Calculated properties

a-InGaZnO<sub>4</sub>, H atom (neighbours In at 1.82 Å (which has 4 O), In at 1.93 Å (5 O); nearest O at 2.54 and 2.61 Å) at an O vacancy holding two H (charge 0; as one H on metal and a hydroxyl; the missing O was bonded to 3 In; nearest metals In at 2.0 Å, In at 2.1 Å, In at 2.3 Å, Zn at 3.0 Å and Zn at 3.2 Å); DFT-r2SCAN (remark: such values missed their lab check, which had only other elements; a learned potential made the glass; it may ionize in a larger cell; includes a lasting rearrangement of the glass); ²H quadrupolar coupling constant (C_Q): 0.063 MHz; asymmetry parameter η of the electric field gradient tensor: 0.18